We ran MACE-MPA-0 (machine-learned potential) on Pt3In (Pm-3m) (on the lattice of Pt3Ag) and found that its bulk modulus is 235 GPa.
When CrNbVN3 (#189) is calculated with PET-OMat-S (machine-learned potential), the bulk modulus is 273 GPa.
When Hg6SSe5 (#146) (keeping the Cd6SSe5 lattice) is calculated with r2SCAN, the bulk modulus is 54 GPa.
We ran PET-OMat-S (machine-learned potential) on InAl4As3Sb2 (#160) and found that its bulk modulus is 54 GPa.